1. Mn11Cu2Ga7 (P4/mmm, #123): r²SCAN volume 14.1 Å³/atom
2. CaCdCl2F2 (P4mm, #99): r²SCAN volume 16.6 Å³/atom
3. Na2ThF6 (P321): r²SCAN0 volume 12.9 Å³/atom
4. ordered Rb0.25K0.75Cl (Im-3m, #229): PBE0 volume 28.5 Å³/atom